## PtSeTe (No. 164), Rh substitutional on Pt (next to 6 Te), 1 in 8
DFT-LDA results
remark: doubtful: it includes the strain energy of another functional's geometry
energy of substitution: -0.22 eV

## SiGe2N4 (Imma)
WC results
remark: doubtful: it includes the strain energy of another functional's geometry
enthalpy of mixing ΔH_mix from the Fd3̄m end members Si₃N₄ and Ge₃N₄: -8.512 meV/atom

## chalcopyrite LiInTe₂, neutral Li antisite on the In site, 32-atom cell
hybrid DFT (HSE06) results
remark: doubtful
total magnetic moment per cell: 0.249 Bohr magnetons
maximum spin magnetic moment on a single atom: 0.049 Bohr magnetons

## (010) PtNiGe₂ surface (No. 11), 3.6 Å film
DFT (PBEsol) results
density of states N(E) averaged over approximately EF ± 0.2 eV: 0.505 states/eV per atom

## TaNb₂C₃ (No. 164), neutral C vacancy (next to 3 Nb and 3 Ta), 24-atom cell
DFT (PBE) results
average outward breathing displacement of the defect's nearest neighbours: 0.037 Å
max. displacement of host atoms: 0.043 Å

## Mg₂CdZn₃Se₆ (No. 157)
DFT-LDA results
mh* (harmonic average over directions): 0.310 mₑ
Hill shear modulus: 20.74 GPa
Hill-averaged Young's modulus: 55.81 GPa
maximum zone-centre phonon frequency ω_max of the modelled cell: 308.1 cm⁻¹
enthalpy of mixing ΔH_mix from the P3m1 end members MgZnSe₂ and CdZnSe₂: -0.746 meV/atom

## (100) GaAl₂NP₂ surface (No. 119), 5.5 Å film
HSE06@PBE results
CBM depth below vacuum: 4.44 eV

## (110) Ta surface (No. 229), 4.7 Å film
CHGNet 0.3.0 (machine-learned potential) results
E_surf: 1.96 J m⁻²
expt.: Ta (Im-3m): mean surface energy 2.5 J/m² (solid at melting point)